Simulation summary

1. HgNa2SiTe4 (I-42m, no. 121): DFT (r2SCAN) mean electron mass 0.16 m_e
2. K2LiIrCl6 (I4/m): DFT (LDA) mean electron mass 1.18 m_e
3. Mg2OS3Sn (Cm, no. 8): DFT (r2SCAN) mean electron mass 0.28 m_e
4. ClHOTh (R-3m, no. 166): vdW-DF2 (remark: doubtful) mean electron mass 4.37 m_e
5. Zr3Pt4Sb4 (I-42m): HISS mean electron mass 1.16 m_e
6. FTeY (P63mc, no. 186): SCAN+rVV10 mean electron mass 1.14 m_e
7. BeCu2SnSe3S (P1): DFT (r2SCAN) mean electron mass 0.12 m_e
8. AuAlSeS (Pma2): DFT (LDA) mean electron mass 0.34 m_e